formula & space group & theory & result \\
\hline
tetragonal B3CaSi & P4/mbm & r²SCAN & shear modulus 81 GPa; Young's modulus 200 GPa \\
SrNi2GeP & P4/nmm & PBEsol, from the elastic constants & longitudinal sound speed of a polycrystal 4.86 km/s; shear sound speed of a polycrystal 2.83 km/s; Debye temperature from the elastic constants 363 K \\
tetragonal H6MnNa2Ni & P4/mbm & r²SCAN & formation energy -0.18 eV/atom \\
cubic HfO3Ra & Pm-3m & r²SCAN, on the structure from r²SCAN & electronic permittivity in r2SCAN 4.40 \\
tetragonal FK2MoO3 & I4mm & r²SCAN & density 3.87 g/cm³; energy above competing phases 51 meV/atom; cohesive energy 4.77 eV/atom; states at Fermi level 0.11 per eV per atom \\
leonardsenite (MgAlF5·2H2O) & - & GW (G₀W₀@r²SCAN) & theoretical band gap 11.18 eV \\
tetragonal IrMn2Pd & P4/mmm & PBE & largest atomic moment 3.60 μB; magnetisation 0.00 T; size of the spin polarisation at Fermi level 0.0 %; lead of parallel spins over the best other order -129 meV per magnetic atom \\
rhombohedral BSe (boron monoselenide) & R-3m & r²SCAN & bulk modulus 38 GPa \\